[DFT-PBE] wurtzite GaSb (P6₃mc): enthalpy of formation = -0.1 eV atom⁻¹ [experiment: GaSb (ZnS type, F-43m): formation enthalpy -41.7 kJ/mol (298 K)]